First-principles data

We ran r²SCAN on tetragonal CaBePF (P4/nmm, tetragonal) and found that its mass per unit volume is 2.82 g/cm^3, its energy relative to the most stable decomposition products is -8 meV atom⁻¹ and its cohesive energy is 4.67 eV atom⁻¹. When orthorhombic Tl2PbO2 (Pnma, orthorhombic) is calculated with r2SCAN+rVV10, the mass per unit volume is 9.42 g/cm^3, the energy relative to the most stable decomposition products is 39 meV atom⁻¹ and the cohesive energy is 3.58 eV atom⁻¹.